compound, symmetry, system, method, result, measured
intermetallic LaCoAl₄, No. 51, -, r²SCAN, mean density of states in a window of roughly ±0.4 eV centred on EF 0.251 states/eV per atom, -
zincblende SiGe, No. 216, +1.6% equibiaxial strain in (001), GFN1-xTB (tight binding), E_strain 4.131 meV/atom; average of the two in-plane principal stresses (tension taken as positive) 1.742 GPa, -
titanium carbide (TiC), No. 186, -, GFN1-xTB (tight binding), wavenumber of the lowest-lying optical phonon at the Brillouin zone centre (negative if imaginary) -37.02 1/cm, -
magnesium oxide (MgO), -, -, r²SCAN, calculated band gap 5.75 eV, band gap 7.83 eV
Pt₂Co₃Ge₂Si₃, No. 156, -, SevenNet-0 (machine-learned potential), wavenumber of the lowest-lying optical phonon at the Brillouin zone centre (negative if imaginary) 37.32 1/cm, -
FeNiSi₂O₆, No. 148, -, MACE-MPA-0 (machine-learned potential), cell volume per atom 11.1 Å^3/atom, -
LaMnAu2, P4/mmm, -, PET-OMat-S (machine-learned potential), cell volume per atom 21.4 Å^3/atom, -
InGaZnO4, R3m, -1% biaxial strain in the (0001) plane, MACE-MPA-0 (machine-learned potential), cell volume per atom 12.1 Å^3/atom, -
ruthenium palladium nickel germanide (RuPdNi₂Ge₄), No. 6, -, r²SCAN, mean density of states in a window of roughly ±0.2 eV centred on EF 0.331 states/eV per atom, -
In₂Al₂P₃Sb, No. 35, ordered variant in P2, PET-MAD-S 1.6+D3(BJ) (machine-learned potential), cell volume per atom 24.7 Å^3/atom, -
cadmium zinc telluride (CdZn₃Te₄), No. 38, +2.4% [001] uniaxial strain, HSE06@PBE, calculated band gap 1.55 eV, -
CuBiNF, No. 156, in the CuInNF lattice, HSEsol, calculated minimum direct band gap 1.431 eV, -